r2SCAN run on monoclinic O2Zr, complex of a Zr-site vacancy and a Cl-for-O substitution, -1 charge state, on the oxygen site with 3 zirconium neighbors between 2.05 and 2.16 Å (remark: such values missed their lab check) finished: initial-state ΔBE(O 1s) w.r.t. perfect crystal (one atom at r = 3.2 Å from defect center, 3rd highest value of 4 site types at this r) = 0.03 eV, initial-state O 1s core-level shift (ΔBE) from pristine bulk for one atom in the shell 3.2 Å from the defect center, ranked 2nd of the shell's 4 site classes by decreasing value = 0.09 eV, initial-state O 1s core-level binding-energy shift relative to the perfect crystal (single atom 3.2 Å from the defect center, highest value among 4 inequivalent sites at that distance) = 0.15 eV, initial-state O 1s BE shift vs. pristine bulk (one atom, 3.3 Å from defect center) = -0.16 eV, initial-state O 1s BE shift vs. pristine bulk (one atom, 3.4 Å from defect center) = -0.89 eV, initial-state O 1s BE shift vs. pristine bulk (one atom, 3.5 Å from defect center) = -0.10 eV
r2SCAN run on m-HfO2, complex of a N interstitial and a Sn-for-Hf substitution, in the q = +1 charge state (remark: such values missed their lab check) finished: initial-state chemical shift of the oxygen 1s binding energy, referenced to the perfect lattice, for the atom with the higher value of 2 distinct kinds lying 3.0 Å from the centre of the defect = 0.09 eV, initial-state O 1s BE shift vs. pristine bulk (one atom, 3.1 Å from defect center) = 0.43 eV, initial-state O 1s BE shift vs. pristine bulk (one atom, 3.2 Å from defect center) = 0.21 eV, initial-state O 1s BE shift vs. pristine bulk (one atom, 3.4 Å from defect center) = 0.07 eV, initial-state O 1s BE shift vs. pristine bulk (one atom, 3.5 Å from defect center) = 0.48 eV
r2SCAN run on HfO4Zr (space group Pc, monoclinic), complex of an O self-interstitial and a Ta-for-Hf substitution, polar o-phase, (001) planes stacked Hf/Zr/Hf/Zr, q = -1 (remark: such values missed their lab check) finished: initial-state O 1s BE shift vs. pristine bulk (one atom, 1.0 Å from defect center) = -0.54 eV, initial-state O 1s BE shift vs. pristine bulk (one atom, 1.9 Å from defect center) = 0.17 eV, initial-state O 1s ΔBE referenced to the defect-free host (1 atom, distance to defect center 2.0 Å, algebraic minimum over 2 nonequivalent sites at that distance) = -0.12 eV, initial-state chemical shift of the oxygen 1s binding energy, referenced to the perfect lattice, for the atom with the higher value of 2 distinct kinds lying 2.0 Å from the centre of the defect = 0.16 eV, initial-state O 1s BE shift vs. pristine bulk (one atom, 2.2 Å from defect center) = 0.00 eV, initial-state O 1s BE shift vs. pristine bulk (one atom, 2.9 Å from defect center) = 0.06 eV